Simulation summary

Formula & Symmetry & Case & Functional & Remark & Result \\
\hline
2H-aluminum nitride & - & N-site O, net magnetization 1 μB (q = 0), 0 μB (q = -1) & DD-r2SCAN & one charge is never the lowest (negative U) & total mass-weighted distortion ΔQ (0/-1) 3.93 amu^½ Å; maximum atomic displacement between charge states 0 and -1 0.76 angstrom \\
baddeleyite (zirconium oxide) & - & Zr-site Ag, net magnetization 1 μB (q = 0), 0 μB (q = -1) & r2SCAN + one-dimensional multiphonon theory with HSE06 coupling & one charge is never the lowest (negative U); the same atoms are lower as another defect; the host also self-traps holes; from an extrapolated curve; such values missed their lab check badly, and real capture can be far faster & hole capture cross section by direct multiphonon emission at room temperature for the defect in charge state -1 5.7e-16 cm² \\
Ti5Si3 (pentatitanium trisilicide) & P6_3/mcm & H_i migration, over-barrier hopping only, D_min direction, lying in the (001) plane & r2SCAN + harmonic transition-state theory & not checked against measurements & log10 diffusivity (m²/s, T = 100 °C) -26.3; log10 diffusivity (m²/s, T = 400 °C) -17.0; log10 diffusivity (m²/s, T = 800 °C) -12.8; diffusion E_a (local Arrhenius slope, 400 °C) 1.53 eV; log10 of the diffusion pre-exponential factor D_0 (m²/s) at 400 °C -5.6 \\
W(110) (clean surface) & - & ordered monolayer of the thiol C11H25NS (R-SH → RS* + ½ H2, R = 11-aminoundecyl) & rev-vdW-DF2 & not checked against measurements; a small difference, which magnifies errors & reaction energy per additional molecule as coverage goes from 3.54 to 4.04 nm⁻² (negative if favourable) -3.2 eV; reaction energy per additional molecule as coverage goes from 4.04 to 4.72 nm⁻² (negative if favourable) -2.9 eV \\
TaN (tantalum mononitride) & P-6m2 & dissolved Zn, chemical potentials bounded by the elemental phases or spontaneous vacancy formation, competing compounds not considered & optB86b-vdW on r2SCAN geometries & not checked against measurements & Ta-rich equilibrium activation enthalpy of interstitial diffusion, with its most stable site as the zero of energy 8.28 eV; N-rich equilibrium activation enthalpy of interstitial diffusion, with its most stable site as the zero of energy 10.95 eV \\
tetragonal strontium titanium oxide & I4/mcm & Ti-site Os, charge 0, spin 1, about C1 symmetry, nucleus: Os with 6 O at 1.93 to 2.00 Å, part of the defect and with the most spin & r2SCAN on HSE06 geometries & transition-metal guests' couplings missed their lab check; some of the distortion may be the host's own; the orbital term is left out, and may be large; the isotropic part lacks core polarization; in a test radical the isotropic part was over 25% off the all-electron value & ¹⁸⁹Os anisotropic hyperfine parameter b (A_∥ = a + 2b) 30.9 MHz \\
ZrN & Fm-3m & in tension along [111], other stresses relaxed & DFT-r2SCAN & past the first instability in r2SCAN & transverse strain along [1-10] at 20% tensile strain -3.7 %; transverse strain along [1-10] at 22.5% tensile strain -3.9 %; transverse strain along [1-10] at 25% tensile strain -4.0 %; transverse strain along [1-10] at 27.5% tensile strain -4.1 %; transverse strain along [1-10] at 30% tensile strain -4.1 %; transverse strain along [1-10] at 32.5% tensile strain -4.2 % \\
amorphous Ta2O5 with 4.7 OH groups/nm² & - & C atom (bonded to 3 H and N; one of 2 alike) of intact adsorbed SiMe3(NMe2), adsorbate coverage of 0.79 per nm² & r2SCAN ΔSCF on r2SCAN+rVV10 geometries & not checked against measurements; one small patch, and a learned potential made the glass; the surface is metastable, as it has a lower form; at best metastable, as a reacted form is lower & E_B(C 1s) − E_B(C 1s of C bonded to 3 H and one N in SiMe3(NMe2) gas) -1.37 eV; initial-state contribution to the C 1s core-level shift relative to C bonded to 3 H and N in gas-phase SiMe3(NMe2) 0.09 eV; C 1s final-state shift relative to C bonded to 3 H and N in gas-phase DMATMS -1.46 eV \\